a-InGaZnO4 (cooling rate 3 K/ps), Ga atom (bonded to 4 O; 3.25 Å from the defect) at an O vacancy holding one H (charge +1; as H on metal; the missing O was bonded to 1 In and 2 Ga; nearest metals Ga at 1.5 Å, Ga at 2.0 Å, In at 2.5 Å, In at 3.2 Å and Ga at 3.6 Å) by DFT-r2SCAN (remark: such values missed their lab check; a learned potential made the glass; includes a lasting rearrangement of the glass; the sign means little, as η is near 1) -> ⁷¹Ga QCC (C_Q) 21.8 MHz, electric field gradient asymmetry parameter 0.95